WCo3AlCu [I4/mmm] was studied in HSE06 (remark: doubtful: it relaxed to a cell whose proportions differ from the given one's by over 8%), where its V/N equals 13.0 Å³/atom.